Simulation summary

CsYbI₃ (Pnma) / HSE06 hybrid DFT / calculated direct band gap: 3.51 eV / calculated band gap with SOC: 2.91 eV / calculated direct gap Eg,dir with spin-orbit coupling included: 2.91 eV